Calculated properties

a mean-field microkinetic model on RPBE//rev-vdW-DF2 (worse than guessing on published processes) predicts that thermal ALD of RuAl on Al/Ru-terminated RuAl(110) from [RuCl2(CO)3]2, then AlH3(N(CH3)3) (doses: 10 Pa for 2 s then 100 Pa for 10 s, with 5 s purges) (remark: this model missed its lab check; growth from the precursor alone may be false; the model has no sink for the precursor's carbon, so any that stays limits growth; some by-products' volatility is assumed; unlimited, CVD-like growth from an endless supply of gas, off the film's composition, with solid C favoured; the amount may depend on the film's assumed reach; the co-reactant alone keeps depositing its own metal; not yet steady) has a net Al growth per cycle (200 °C) of 160000 atoms/nm² and a net Ru growth per cycle (200 °C) of 49 atoms/nm². a mean-field microkinetic model on optB88-vdW//rev-vdW-DF2 (worse than guessing on published processes) gives thermal ALD of RhAl on Al/Rh-terminated RhAl(110) from RhF6, then AlH(CH3)2 (doses: 10 Pa for 2 s then 100 Pa for 10 s, with 5 s purges) (remark: this model missed its lab check; saturation is unsure, as dense layers rebuild the surface; the cycles deposit an excess of the co-reactant's metal, with solid C favoured; the amount may depend on the film's assumed reach; the co-reactant alone keeps depositing its own metal; the outcome rests on a by-product's vapour pressure, which is very unsure; the cycles swing, perhaps falsely, and their mean is taken) a net Al growth per cycle (400 °C) of 4.8 atoms/nm². a mean-field microkinetic model on optB88-vdW//rev-vdW-DF2 (worse than guessing on published processes) predicts that thermal ALD of Ni2Al3 on Al-terminated Ni2Al3(10-11) from NiCp2, then Al(CH3CH(CH2)CH3)3 (doses: 10 Pa for 2 s then 100 Pa for 10 s, with 5 s purges) (remark: this model missed its lab check; the model has no sink for the precursor's carbon, so any that stays limits growth; the cycles deposit an excess of the co-reactant's metal, with solid C favoured; the co-reactant alone keeps depositing its own metal; not yet steady) has a net Al growth per cycle (300 °C) of 7700 atoms/nm² and a net Ni growth per cycle (300 °C) of 0.00 atoms/nm². a mean-field microkinetic model on r²SCAN+rVV10//rev-vdW-DF2 (worse than guessing on published processes) gives thermal ALD of NiAl on Al-terminated NiAl(100) from Ni(EtCp)2, then Al(CH3)3, then H2 (doses: 10 Pa for 2 s then 100 Pa for 10 s then 100 Pa for 10 s, with 5 s purges) (remark: this model missed its lab check; the model has no sink for the precursor's carbon, so any that stays limits growth; no growth of NiAl, with solid C favoured; that may be false, as this functional puts deposition too far uphill; the co-reactant alone keeps depositing its own metal) a net Al growth per cycle (300 °C) of 0.71 atoms/nm² and a net Ni growth per cycle (300 °C) of 0.025 atoms/nm². a mean-field microkinetic model on rev-vdW-DF2 (worse than guessing on published processes) predicts that thermal ALD of CuAl2 on Al/Cu-terminated θ-CuAl2(101) from Cu(hfac)2, then Al(C2H5)3 (doses: 10 Pa for 2 s then 100 Pa for 10 s, with 5 s purges, hfac: hexafluoroacetylacetonate) (remark: this model missed its lab check; the precursor already loosens a ligand as it lands; the model has no sink for the precursor's carbon, so any that stays limits growth; saturation is unsure, as dense layers rebuild the surface; no growth of CuAl2, with solid C favoured; that may be false, as this functional puts deposition too far uphill; the co-reactant alone keeps depositing its own metal) has a net Al growth per cycle (300 °C) of 0.00 atoms/nm², a net Cu growth per cycle (300 °C) of 0.00 atoms/nm², a net Al growth per cycle (400 °C) of 0.00 atoms/nm² and a net Cu growth per cycle (400 °C) of 0.00 atoms/nm².